First-principles data

NbP2Se8 (P-4n2) by r²SCAN+rVV10 shifted to the HSE06 gap => computed onset above band gap 0.11 eV, onset of direct absorption at 10 per μm 2.71 eV, direct absorption at 589 nm 4.9 per μm, efficiency of an ideal solar cell 0.5 μm thick by direct absorption 24.3 %
Nb₃Fe₂ (P4/mmm, #123) by DFT-r2SCAN => interband ε2 (0.5 eV) 103, interband ε2 (0.75 eV) 72, interband ε2 (1 eV) 56, interband ε2 (1.25 eV) 38, interband ε2 (1.5 eV) 28, interband ε2 (2 eV) 23
Sr₂CaTe₃ (Immm, #71) by r²SCAN+rVV10 => hole mass (along b) 0.61 m_e, hole mass (along a) 0.66 m_e, hole mass (along c) 0.66 m_e
C₁₆H₁₃BrN₂O₂ (P1̄, #2) by r²SCAN+rVV10 => formation energy -0.1 eV per atom
CuS₂ (R3̄m, #166) by DFT-r2SCAN => interband ε2 (3 eV) 6.3, interband ε2 (5 eV) 4.2
Zr₃Pt (Pm3̄n, #223) by DFT-r2SCAN => volume 20 Å³ per atom
rock-salt PbPo by r²SCAN+rVV10 => shear modulus 25.2 GPa, Young's modulus 63.0 GPa, Poisson ratio 0.25, density 9.54 g/cm³, hydrostatic bulk modulus 42.1 GPa, universal anisotropy index 2.8 [experiment: density 9.6 g/cm³ (halite)]
Pd₆Au₃In (P2₁/m, #11) by DFT-r2SCAN => nearest neighbours (Pd–In) 2.69 Å, nearest neighbours (Pd–Pd) 2.76 Å, nearest neighbours (Pd–Au) 2.78 Å